Calculated properties

Pt2MoW (P4/mmm); r2SCAN+SOC (remark: doubtful: it includes the strain energy of another functional's geometry); relative energy E_rel (reference: Pmm2 structure): 68.68 meV per atom
L12 Au3Pd; LDA (remark: doubtful: it includes the strain energy of another functional's geometry); relative energy E_rel (reference: Pmm2 structure): -29.96 meV per atom